Computed values

Calculations on Al₃Co₂HfNi₂ (P4̄m2) with MACE-MPA-0 (machine-learned potential) yield a bulk elastic modulus of 172 GPa.
With PET-MAD-S 1.6 (machine-learned potential), we obtain for LiAg3Cd2Ge2S4Se4 (C2) a bulk elastic modulus of 47 GPa.
Calculations on Cl₅Cs₂Ni (P4/mmm) with PBEsol yield a bulk elastic modulus of 14 GPa.
With MACE-MPA-0 (machine-learned potential), we obtain for AlFeReRu (F4̄3m) a bulk elastic modulus of 235 GPa.
With PET-OMat-S (machine-learned potential), we obtain for CuPbSe₃Sn (P2₁/m) a bulk elastic modulus of 29 GPa.
Calculations on InHF2 (P63/mmc) with HSE06 yield a bulk elastic modulus of 20 GPa.
Calculations on C₂CaCoFe (I4̄m2) with HISS yield a bulk elastic modulus of 151 GPa.
With r2SCAN, we obtain for CaCu₂Ga (R3̄m) a bulk elastic modulus of 63 GPa.
Calculations on MgPd₄Pt₄ (I4/mmm) with EAM (force field) yield a bulk elastic modulus of 225 GPa.
With r2SCAN, we obtain for CsMg4SbAs2 (P4/mmm) a bulk elastic modulus of 27 GPa.
Calculations on Ni₃Ti (P2₁/m) with MACE-MPA-0 (machine-learned potential) yield a bulk elastic modulus of 169 GPa.
With CHGNet 0.3.0 (machine-learned potential), we obtain for CoLiO₆Si₂ (R3) a bulk elastic modulus of 197 GPa.